DFT results

Compound  Symmetry  Method  Shear modulus G [GPa]  Young's modulus [GPa]
Cr2O6Pd  P4_2/mnm  DFT (r2SCAN)  108  283